{"compound": "Hf₂Pd₂Sn", "space_group": "P4/mbm", "method": "r²SCAN", "unscreened plasma frequency [eV]": 3.83, "Fermi velocity vF (rms) [×10⁵ m/s]": 5.03, "resistivity–mean free path product (ρλ) [×10⁻¹⁶ Ω m²]": 18.1, "lowest Drude plasma frequency [eV]": 2.68, "maximum plasma energy ħω_p [eV]": 5.44, "product of resistivity and electron mean free path along the most favourable axis [×10⁻¹⁶ Ω m²]": 9.52}
{"compound": "Ti₂V₄Ga₃C₃", "space_group": "C2/c", "method": "r²SCAN", "unscreened plasma frequency [eV]": 2.68, "Fermi velocity vF (rms) [×10⁵ m/s]": 2.77, "resistivity–mean free path product (ρλ) [×10⁻¹⁶ Ω m²]": 21.3, "lowest Drude plasma frequency [eV]": 1.82, "maximum plasma energy ħω_p [eV]": 3.03, "product of resistivity and electron mean free path along the most favourable axis [×10⁻¹⁶ Ω m²]": 17.1}
{"compound": "MgCo₈", "space_group": "I4/mmm", "method": "r²SCAN", "unscreened plasma frequency [eV]": 5.43, "Fermi velocity vF (rms) [×10⁵ m/s]": 4.62, "resistivity–mean free path product (ρλ) [×10⁻¹⁶ Ω m²]": 10.3, "lowest Drude plasma frequency [eV]": 5.34, "maximum plasma energy ħω_p [eV]": 5.60, "product of resistivity and electron mean free path along the most favourable axis [×10⁻¹⁶ Ω m²]": 6.80}
{"compound": "La₅Mg₂Al", "space_group": "I4/mmm", "method": "r²SCAN", "unscreened plasma frequency [eV]": 2.50, "Fermi velocity vF (rms) [×10⁵ m/s]": 2.59, "resistivity–mean free path product (ρλ) [×10⁻¹⁶ Ω m²]": 21.8, "lowest Drude plasma frequency [eV]": 2.39, "maximum plasma energy ħω_p [eV]": 2.71, "product of resistivity and electron mean free path along the most favourable axis [×10⁻¹⁶ Ω m²]": 18.9}
{"compound": "NbWMoCr", "space_group": "F4̄3m", "method": "r²SCAN", "unscreened plasma frequency [eV]": 6.52, "Fermi velocity vF (rms) [×10⁵ m/s]": 6.53, "resistivity–mean free path product (ρλ) [×10⁻¹⁶ Ω m²]": 8.03, "spin polarization of the current [%]": -3}
{"compound": "Sc₄Cu₂GaAl", "space_group": "R3̄m", "method": "r²SCAN", "unscreened plasma frequency [eV]": 3.10, "Fermi velocity vF (rms) [×10⁵ m/s]": 3.41, "resistivity–mean free path product (ρλ) [×10⁻¹⁶ Ω m²]": 18.6, "lowest Drude plasma frequency [eV]": 3.06, "maximum plasma energy ħω_p [eV]": 3.12, "product of resistivity and electron mean free path along the most favourable axis [×10⁻¹⁶ Ω m²]": 18.4}
{"compound": "La₂RhIr", "space_group": "P2₁/m", "method": "r²SCAN", "unscreened plasma frequency [eV]": 2.64, "Fermi velocity vF (rms) [×10⁵ m/s]": 4.52, "resistivity–mean free path product (ρλ) [×10⁻¹⁶ Ω m²]": 34.2, "lowest Drude plasma frequency [eV]": 2.27, "maximum plasma energy ħω_p [eV]": 3.18, "product of resistivity and electron mean free path along the most favourable axis [×10⁻¹⁶ Ω m²]": 25.6}
{"compound": "Zr₂Pd", "space_group": "I4/mcm", "method": "r²SCAN", "unscreened plasma frequency [eV]": 2.71, "Fermi velocity vF (rms) [×10⁵ m/s]": 2.31, "resistivity–mean free path product (ρλ) [×10⁻¹⁶ Ω m²]": 17.0, "lowest Drude plasma frequency [eV]": 2.60, "maximum plasma energy ħω_p [eV]": 2.91, "product of resistivity and electron mean free path along the most favourable axis [×10⁻¹⁶ Ω m²]": 14.8}
{"compound": "U₂Co₃Ge", "space_group": "P6₃/mmc", "method": "r²SCAN", "unscreened plasma frequency [eV]": 2.78, "Fermi velocity vF (rms) [×10⁵ m/s]": 2.18, "resistivity–mean free path product (ρλ) [×10⁻¹⁶ Ω m²]": 16.6, "lowest Drude plasma frequency [eV]": 2.04, "maximum plasma energy ħω_p [eV]": 3.85, "product of resistivity and electron mean free path along the most favourable axis [×10⁻¹⁶ Ω m²]": 10.6}
{"compound": "Ca6Zn5Si", "space_group": "Cmmm", "method": "r²SCAN", "unscreened plasma frequency [eV]": 4.13, "Fermi velocity vF (rms) [×10⁵ m/s]": 5.88, "resistivity–mean free path product (ρλ) [×10⁻¹⁶ Ω m²]": 18.3, "lowest Drude plasma frequency [eV]": 3.69, "maximum plasma energy ħω_p [eV]": 4.38, "product of resistivity and electron mean free path along the most favourable axis [×10⁻¹⁶ Ω m²]": 16.3}
{"compound": "SbSe₂", "space_group": "P3̄m1", "method": "r²SCAN+rVV10", "unscreened plasma frequency [eV]": 3.77, "Fermi velocity vF (rms) [×10⁵ m/s]": 5.29, "resistivity–mean free path product (ρλ) [×10⁻¹⁶ Ω m²]": 19.4, "lowest Drude plasma frequency [eV]": 2.95, "maximum plasma energy ħω_p [eV]": 4.12, "product of resistivity and electron mean free path along the most favourable axis [×10⁻¹⁶ Ω m²]": 16.8}
{"compound": "Zr₄Fe₅Al", "space_group": "P4/mmm", "method": "r²SCAN", "unscreened plasma frequency [eV]": 2.89, "Fermi velocity vF (rms) [×10⁵ m/s]": 3.84, "resistivity–mean free path product (ρλ) [×10⁻¹⁶ Ω m²]": 24.5, "lowest Drude plasma frequency [eV]": 1.50, "maximum plasma energy ħω_p [eV]": 3.38, "product of resistivity and electron mean free path along the most favourable axis [×10⁻¹⁶ Ω m²]": 18.3}
{"compound": "Hf₂Zr₃Zn₃", "space_group": "Immm", "method": "r²SCAN", "unscreened plasma frequency [eV]": 1.99, "Fermi velocity vF (rms) [×10⁵ m/s]": 2.18, "resistivity–mean free path product (ρλ) [×10⁻¹⁶ Ω m²]": 30.0, "lowest Drude plasma frequency [eV]": 1.79, "maximum plasma energy ħω_p [eV]": 2.16, "product of resistivity and electron mean free path along the most favourable axis [×10⁻¹⁶ Ω m²]": 25.2}
{"compound": "FeCo₂Rh₉", "space_group": "P4/mmm", "method": "r²SCAN", "unscreened plasma frequency [eV]": 6.00, "Fermi velocity vF (rms) [×10⁵ m/s]": 4.60, "resistivity–mean free path product (ρλ) [×10⁻¹⁶ Ω m²]": 7.16, "lowest Drude plasma frequency [eV]": 5.74, "maximum plasma energy ħω_p [eV]": 6.13, "product of resistivity and electron mean free path along the most favourable axis [×10⁻¹⁶ Ω m²]": 6.80}
{"compound": "Sc₂Cu₂Sn", "space_group": "P4/mbm", "method": "r²SCAN", "unscreened plasma frequency [eV]": 3.91, "Fermi velocity vF (rms) [×10⁵ m/s]": 5.14, "resistivity–mean free path product (ρλ) [×10⁻¹⁶ Ω m²]": 17.8, "lowest Drude plasma frequency [eV]": 2.38, "maximum plasma energy ħω_p [eV]": 5.88, "product of resistivity and electron mean free path along the most favourable axis [×10⁻¹⁶ Ω m²]": 7.96}
{"compound": "Fe₂Ni₅Pt₂", "space_group": "C2/m", "method": "r²SCAN", "unscreened plasma frequency [eV]": 5.45, "Fermi velocity vF (rms) [×10⁵ m/s]": 4.33, "resistivity–mean free path product (ρλ) [×10⁻¹⁶ Ω m²]": 9.41, "lowest Drude plasma frequency [eV]": 4.69, "maximum plasma energy ħω_p [eV]": 6.60, "product of resistivity and electron mean free path along the most favourable axis [×10⁻¹⁶ Ω m²]": 5.66}
{"compound": "Ta₄SiSb₂", "space_group": "I4/mcm", "method": "r²SCAN", "unscreened plasma frequency [eV]": 3.21, "Fermi velocity vF (rms) [×10⁵ m/s]": 3.53, "resistivity–mean free path product (ρλ) [×10⁻¹⁶ Ω m²]": 18.4, "lowest Drude plasma frequency [eV]": 2.58, "maximum plasma energy ħω_p [eV]": 4.20, "product of resistivity and electron mean free path along the most favourable axis [×10⁻¹⁶ Ω m²]": 12.1}
{"compound": "Ba₂Rh₂In", "space_group": "C2/c", "method": "r²SCAN", "unscreened plasma frequency [eV]": 2.61, "Fermi velocity vF (rms) [×10⁵ m/s]": 3.84, "resistivity–mean free path product (ρλ) [×10⁻¹⁶ Ω m²]": 29.4, "lowest Drude plasma frequency [eV]": 2.05, "maximum plasma energy ħω_p [eV]": 3.18, "product of resistivity and electron mean free path along the most favourable axis [×10⁻¹⁶ Ω m²]": 21.4}
{"compound": "TiCo4Al3", "space_group": "I4/mmm", "method": "r²SCAN", "unscreened plasma frequency [eV]": 3.90, "Fermi velocity vF (rms) [×10⁵ m/s]": 5.21, "resistivity–mean free path product (ρλ) [×10⁻¹⁶ Ω m²]": 17.3, "lowest Drude plasma frequency [eV]": 0.77, "maximum plasma energy ħω_p [eV]": 4.74, "product of resistivity and electron mean free path along the most favourable axis [×10⁻¹⁶ Ω m²]": 11.7}
{"compound": "Zr₃CrMn₈", "space_group": "P1", "method": "r²SCAN", "unscreened plasma frequency [eV]": 1.51, "Fermi velocity vF (rms) [×10⁵ m/s]": 1.49, "resistivity–mean free path product (ρλ) [×10⁻¹⁶ Ω m²]": 34.8, "lowest Drude plasma frequency [eV]": 1.19, "maximum plasma energy ħω_p [eV]": 1.73, "product of resistivity and electron mean free path along the most favourable axis [×10⁻¹⁶ Ω m²]": 27.7}
{"compound": "NiRhGe₂", "space_group": "Pmn2₁", "method": "r²SCAN", "unscreened plasma frequency [eV]": 3.51, "Fermi velocity vF (rms) [×10⁵ m/s]": 4.56, "resistivity–mean free path product (ρλ) [×10⁻¹⁶ Ω m²]": 21.7, "lowest Drude plasma frequency [eV]": 2.65, "maximum plasma energy ħω_p [eV]": 4.78, "product of resistivity and electron mean free path along the most favourable axis [×10⁻¹⁶ Ω m²]": 13.6}
{"compound": "RhZnGa", "space_group": "Pmmm", "method": "r²SCAN", "unscreened plasma frequency [eV]": 6.83, "Fermi velocity vF (rms) [×10⁵ m/s]": 10.4, "resistivity–mean free path product (ρλ) [×10⁻¹⁶ Ω m²]": 11.2, "lowest Drude plasma frequency [eV]": 5.69, "maximum plasma energy ħω_p [eV]": 7.72, "product of resistivity and electron mean free path along the most favourable axis [×10⁻¹⁶ Ω m²]": 9.61}
{"compound": "CsRbAgCl₄", "space_group": "Cmcm", "method": "r²SCAN+rVV10", "unscreened plasma frequency [eV]": 1.78, "Fermi velocity vF (rms) [×10⁵ m/s]": 3.10, "resistivity–mean free path product (ρλ) [×10⁻¹⁶ Ω m²]": 56.6, "lowest Drude plasma frequency [eV]": 0.30, "maximum plasma energy ħω_p [eV]": 2.20, "product of resistivity and electron mean free path along the most favourable axis [×10⁻¹⁶ Ω m²]": 36.7}
{"compound": "Zr6C2NS3", "space_group": "C2/m", "method": "r²SCAN", "unscreened plasma frequency [eV]": 3.99, "Fermi velocity vF (rms) [×10⁵ m/s]": 4.17, "resistivity–mean free path product (ρλ) [×10⁻¹⁶ Ω m²]": 14.1, "lowest Drude plasma frequency [eV]": 1.41, "maximum plasma energy ħω_p [eV]": 4.83, "product of resistivity and electron mean free path along the most favourable axis [×10⁻¹⁶ Ω m²]": 9.90}